Computed values

Compound  Space group  System  Method  Remark  Energy of the A-step island relative to the B-step island [meV]  Island energy difference ΔE (A-type minus B-type steps) normalized by the perimeter in atomic spacings [meV]
Co  P63/mmc  triangular Co islands of 15 atoms on the (0001) surface, unreconstructed, monolayer-high, unfaulted stacking, 6×6 supercell, one with A-type edges (square microfacets) and the other with B-type edges (triangular microfacets)  GGA-PBEsol  not checked against measurements; includes the corners and the periodic images  691  42.1